Computed values

CoPO4 (Cmcm); r2SCAN+U; elastic constant C$_{44}$ 91.6 GPa; elastic constant C$_{55}$ 75.2 GPa; elastic constant C$_{66}$ 70.1 GPa
C$_8$H$_{19}$N$_2$O$_2$PS$_2$ (P-1, No. 2); r2SCAN+rVV10; ⟨V$_{Bader}$⟩(C) 8.7 Å³; ⟨V$_{Bader}$⟩(H) 6.4 Å³; ⟨V$_{Bader}$⟩(P) 4.4 Å³; ⟨V$_{Bader}$⟩(O) 13.8 Å³; ⟨V$_{Bader}$⟩(N) 14.0 Å³; ⟨V$_{Bader}$⟩(S) 33.4 Å³